Crystal  Space group  Case  Method  Ionization potential (IP) [eV]
Cs3F2Cl  P-3m1  (10-10) surface, 7.6 Å film  r2SCAN+rVV10  5.74